Calculated properties

At the r2SCAN level, cleavage fracture on (001) planes in CuAl₂ (I4/mcm) (C16 structure, cut between atomic planes 1.20 Å apart, with Cu outermost on one side and Al on the other) shows an areal density of broken bonds of 61.4 per nm² and a longitudinal modulus along the plane normal of 204 GPa.
According to r2SCAN, cleavage fracture on (311) planes in Pt (Fm3̄m) (cut between atomic planes 1.19 Å apart) (remark: a lower, probably false magnetic state was set aside) has an areal density of broken bonds of 54.4 per nm² and a longitudinal modulus along the plane normal of 333 GPa.